Computed values

hydroxylated α-cristobalite SiO2(101) (4.9 OH/nm², single silanols), etch step (*O)2SiF2 + H2O(g) + H2O(g) → (*O)SiF2(OH) + *OH + H2O(g) (H2O breaking the Si-O back bond, with a second H2O as the proton's relay; once the site has reacted with 1 HF), in-plane cell area of 1.63 nm²
functional: HSE06-D3(BJ)//r2SCAN+rVV10
remark: r2SCAN+rVV10 missed its lab check on barriers; a higher saddle may lie on the way; the saddle covers only a later part of the step; the saddle covers only part of the step
ΔE‡ relative to the adsorbed reactants: 0.98 eV
transition-state energy minus the sum of the isolated reactant energies: -0.36 eV
reverse activation barrier with respect to the adsorbed final state: 0.38 eV
overall Ea (max. rise from any state to a later one, incl. desorption): 1.19 eV